Computed values

BiCuSe (Pmn21); the Boltzmann equation for a metal (on r2SCAN's electron-phonon coupling, with PBEsol's spin-orbit correction); electron mean free path λ at room temperature (r2SCAN, with any SOC correction): 4.0 nm; phonon-limited electrical resistivity at room temperature (r2SCAN, including any spin-orbit correction): 72.35 μΩ-cm; line resistivity at 8 nm linewidth and 300 K (square cross-section, r2SCAN with any spin-orbit coupling correction): 74.0 μΩ-cm; electron Drude lifetime τD at room temperature from r2SCAN, with spin–orbit correction if any: 6.1 fs; resistivity anisotropy ρ_max/ρ_min: 2.41; e-ph-limited resistivity at room temperature, minimised over current direction: 57.86 μΩ-cm